According to PBEsol, Co₂Zn₂SnGe [Amm2] (1 + 1 superlattice) has a heat of formation of -0.10 eV per atom.
According to revTPSS, HfAuGeSi [P4/nmm] has a heat of formation of -0.44 eV per atom.
According to r2SCAN+rVV10, RuNi [P4/nmm] (remark: doubtful: it includes the strain energy of another functional's geometry) has a heat of formation of 0.15 eV per atom.
At the PBEsol level, Co₃Ga [I4/mmm] shows a heat of formation of -0.10 eV per atom.
At the MACE-MPA-0 (machine-learned potential) level, Y₃TiO [Pm-3m] shows a heat of formation of -1.09 eV per atom.
According to PBEsol, YPtSiGe [C2/m] (2 + 2 superlattice) has a heat of formation of -0.94 eV per atom.
At the r²SCAN level, Sr2Ni2Cu2SiGe [P3m1] (1 + 1 superlattice) shows a heat of formation of -0.39 eV per atom.
According to PBEsol, Ti₂In₂N [R-3m] has a heat of formation of -0.94 eV per atom.
According to vdW-DF3-opt1, LiTlBr2Cl2 [Cm] (1 + 1 superlattice) has a heat of formation of -1.18 eV per atom.
At the SevenNet-l3i5 (machine-learned potential) level, La₂Rh₄Si₄ON [P4/nmm] (2 + 2 superlattice) shows a heat of formation of -1.19 eV per atom.
At the rev-vdW-DF2 level, 2H-WTe₂ shows a heat of formation of -0.05 eV per atom. In the lab, WTe2 (Pmn21) shows a formation enthalpy of -38 kJ/mol (single crystal, 298.15 K, fluorine combustion calorimetry).
According to PET-MAD-S 1.6 (machine-learned potential), TaNbAu₈Ag₂ [P4/mmm] (2 + 2 superlattice) has a heat of formation of -0.09 eV per atom.